crystal & symmetry & case & functional & remark & density of states within about 0.4 eV of the Fermi level [states/eV per atom] \\
\hline
Y$_{4}$RuPt$_{3}$ & P4/mmm & neutral $\mathrm{V_{Pt}}$ (site 2 of 2), 32-atom cell & r2SCAN+SOC & - & 0.470 \\
TaMo2Se2Te4 & P3m1 & neutral Te vacancy (site 4 of 4), 36-atom cell & HSE06 & doubtful: the cells may differ in a second way, such as a distortion that only some of them made, so their differences needn't come from the stated change & 0.280 \\